DFT results

## Cd5HgS3Se3 (Cm), (001) plane strained biaxially by +3%, remaining dimensions unchanged
Stillinger-Weber (force field) results
strain-induced change in total energy: 19.20 meV atom⁻¹
mean biaxial stress (tension positive): 3.693 GPa

## SrCaCu2O4 (P4/mmm), biaxial ε∥ = +0.5%, (001) plane
MACE-MPA-0 (machine-learned potential) results
strain-induced change in total energy: 0.706 meV atom⁻¹
mean biaxial stress (tension positive): 1.747 GPa

## In3Al2As2Sb3 (Imm2), biaxial ε∥ = -1.5%, (001) plane
DFT-PBE results
strain-induced change in total energy: 3.113 meV atom⁻¹
mean biaxial stress (tension positive): -1.086 GPa

## SrCeH6 (R-3m), +3.38% shear strain between [0001] and [1-100]
MACE-MPA-0 (machine-learned potential) results
strain-induced change in total energy: 1.692 meV atom⁻¹
shearing stress (τ): 1.541 GPa

## InAlN2 (Cm), -1.5% uniaxial strain along [010]
PET-OMat-S (machine-learned potential) results
strain-induced change in total energy: 2.051 meV atom⁻¹
uniaxial stress σ (positive in tension): -3.369 GPa

## InAlO3 (R3m), +1.6% [0001] uniaxial strain, lateral dimensions fixed
SevenNet-l3i5+D3(BJ) (machine-learned potential) results
strain-induced change in total energy: 2.624 meV atom⁻¹
uniaxial stress σ (positive in tension): 4.694 GPa

## MgZnTe2 (P3m1), +2% biaxial strain in the (0001) plane, other dimensions held
PET-OMat-S (machine-learned potential) results
strain-induced change in total energy: 6.541 meV atom⁻¹
mean biaxial stress (tension positive): 1.583 GPa

## MnPtNi2 (Pmm2), -2.4% biaxial strain in the (010) plane, other dimensions held
SevenNet-0 (machine-learned potential) results
strain-induced change in total energy: 18.25 meV atom⁻¹
mean biaxial stress (tension positive): -10.45 GPa